| Formula | Symmetry | Functional | Remark | Electron effective mass m* [m₀] |
|---|---|---|---|---|
| Rb2LaBiTeS3 | Pm | DFT (r2SCAN) | doubtful | 0.36 |